Co4NbTa in #216, -0.8% uniaxial strain parallel to [001] | GGA-PBE | density 11.19 g/cc | average nearest-neighbor distance ⟨d_NN⟩ 2.500 Å | minimum first-shell distance around Ta 2.769 Å | longest Ta–X distance (X = first-shell neighbor) 2.907 Å | strain averaged over the two transverse directions 0.259 %
Ni2NF in P-4m2 | GGA-PBEsol | density 6.213 g/cc | average nearest-neighbor distance ⟨d_NN⟩ 1.870 Å | lattice constant a 2.689 Å | unit-cell edge length c 5.558 Å | mean bond length between the F site and its 4 nearest neighbours 2.075 Å